Q: What does GGA-PBEsol give for MoTa₃As₃P (Cm, #8)?
A: The formation energy is -0.6 eV/atom.

Q: What does WC give for LuSbO₄ (P4/nbm, #125)?
A: The formation energy is -2.3 eV/atom.